Calculated properties

| Formula | Space group | System | Theory | Result | measured |
|---|---|---|---|---|---|
| cesium bismuth molybdate | P-3m1 | constrained to the CsInMo2O8 lattice | GGA-PBEsol | computed E_g (direct) 3.351 eV | - |
| AlBP2 | C2/m | - | LDA | DOS within ~0.2 eV of E_F 0.072 states/eV per atom | - |
| Zr2PtNiSn2 | R3m | ε_[1-100] = +1.5%, uniaxial | GGA-PBE | orientationally averaged effective hole mass (harmonic average) 0.573 m₀; strain energy per atom 2.319 meV/atom; longitudinal stress in uniaxial tension (+) or compression (−) 2.435 GPa | - |
| ordered Si0.5Ge0.5 | R-3m | - | GFN1-xTB (tight binding) | elastic modulus C44 34.75 GPa; Poisson's ratio ν_H in the Hill approximation 0.281; Vickers hardness H_V from an empirical formula 5.901 GPa; longitudinal wave speed c_L in a polycrystal 5.966 km/s; transverse elastic wave velocity in the polycrystal 3.291 km/s; θ_D from elastic constants 383.0 K | - |
| TaNbCN | P4/mmm | biaxially strained by +2.4% in the (100) plane | WC | DOS within ~0.2 eV of E_F 0.407 states/eV per atom; average Fermi velocity 8.218 10⁵ m/s | - |
| TaSiC2 | R3m | - | MACE-MPA-0 (machine-learned potential) | formation enthalpy 0.05 eV/atom | - |
| orthorhombic calcium titanium oxide | Pnma | biaxially strained by -1% in the (001) plane | revPBE | computed VBM–CBM gap 2.35 eV | unstrained CaTiO3 (Pnma): band gap = 3.5 eV (powder) |
| PtNiGe | Pmn21 | - | GGA-PBEsol | DOS within ~0.4 eV of E_F 0.261 states/eV per atom | - |
| RbK2Ni3F9 | P63/mmc | - | PBE+U | formation enthalpy -2.65 eV/atom | - |
| silicon carbide | P3m1 | - | GW (G0W0@PBE) | computed VBM–CBM gap 2.59 eV | SiC (4H, P63mc): band gap = 3.2 eV (300 K) |
| GeSi3C3Sn | Pm | pressure: 5 GPa | LDA | DOS within ~0.2 eV of E_F 0.106 states/eV per atom | - |
| Pb3SSe2 | P-3m1 | - | LDA | elastic modulus C33 67.77 GPa; elastic modulus C44 28.81 GPa; Poisson's ratio ν_H in the Hill approximation 0.383; longitudinal wave speed c_L in a polycrystal 2.901 km/s; transverse elastic wave velocity in the polycrystal 1.263 km/s; θ_D from elastic constants 147.2 K | - |